DFT-HSE06 predicts that a C substitutional on O adjacent to an O vacancy in ferroelectric orthorhombic HfO2 (charge +1, spin 1/2, on the O site with 4 Hf at a mean 2.18 Å and the O site with 4 Hf at a mean 2.18 Å, about C1 symmetry, nucleus: Hf with 6 O at 2.06 to 2.25 Å and 1 C at 2.32 Å, 2.32 Å from the atom with the most spin) (remark: this charge is never the stable one; the electron may be partly the host's own) has a Voronoi spin population of the atom of 0.043 electrons, a spin-up minus spin-down s occupation in the atom's PAW sphere of 0.002 electrons, a net p-electron spin within the atom's projector augmented-wave sphere of 0.003 electrons and a Nd↑ − Nd↓ in the atom's PAW sphere of 0.032 electrons.